{"formula": "D022 VPd3", "xc": "r²SCAN", "theoretical density [g/cm³]": 10.60, "E_compound − E_competing phases [meV atom⁻¹]": -9, "cohesion energy [eV atom⁻¹]": 4.52, "Fermi-level density of states [per eV per atom]": 0.72}
{"formula": "Ag2SnTe2", "sg": "P-3m1", "xc": "r2SCAN+rVV10", "theoretical density [g/cm³]": 7.19, "cohesion energy [eV atom⁻¹]": 3.09}
{"formula": "BaSF", "sg": "Cmce", "xc": "r²SCAN", "theoretical density [g/cm³]": 4.38, "E_compound − E_competing phases [meV atom⁻¹]": 24, "cohesion energy [eV atom⁻¹]": 4.87}
{"formula": "Rb2FeF6", "sg": "I4/mmm", "xc": "r²SCAN", "theoretical density [g/cm³]": 3.70, "cohesion energy [eV atom⁻¹]": 3.99}
{"formula": "HgTa2S6", "sg": "C2/m", "xc": "r²SCAN", "theoretical density [g/cm³]": 6.81, "E_compound − E_competing phases [meV atom⁻¹]": 20, "cohesion energy [eV atom⁻¹]": 4.64}
{"formula": "CsAg2InSb2", "sg": "P-3m1", "xc": "r2SCAN+rVV10", "theoretical density [g/cm³]": 6.61, "E_compound − E_competing phases [meV atom⁻¹]": 170, "cohesion energy [eV atom⁻¹]": 2.70, "Fermi-level density of states [per eV per atom]": 0.45}
{"formula": "Th3NbInSn4", "sg": "Cmcm", "xc": "PBEsol", "theoretical density [g/cm³]": 9.88, "Fermi-level density of states [per eV per atom]": 0.58}
{"formula": "BaWO4", "sg": "I-42m", "expt.": "BaWO4 (tetragonal, I41/a): density 6.4 g/cm³", "xc": "r²SCAN", "theoretical density [g/cm³]": 5.68, "E_compound − E_competing phases [meV atom⁻¹]": 80, "cohesion energy [eV atom⁻¹]": 6.36}
{"formula": "zinc-blende LiI", "sg": "F-43m", "expt.": "LiI (Fm-3m): cohesive energy 128.5 kcal/mol, or 2.786 eV per atom; LiI (NaCl structure, Fm-3m): density 4.115 g/cm³", "xc": "PBE", "theoretical density [g/cm³]": 3.33, "cohesion energy [eV atom⁻¹]": 2.70}
{"formula": "CaB2O4", "sg": "Imm2", "case": "no spin", "expt.": "CaB2O4 (calciborite, Pccn): density 2.87 g/cm³ (single crystal, X-ray density, X-ray diffraction)", "xc": "r²SCAN", "theoretical density [g/cm³]": 3.26, "cohesion energy [eV atom⁻¹]": 6.58}
{"formula": "LiCr2O4", "sg": "C2/m", "xc": "PBE+U", "theoretical density [g/cm³]": 4.00, "Fermi-level density of states [per eV per atom]": 0.60}
{"formula": "Li4MnFe3O8", "sg": "C2/m", "xc": "r2SCAN+U", "theoretical density [g/cm³]": 4.29, "E_compound − E_competing phases [meV atom⁻¹]": 33}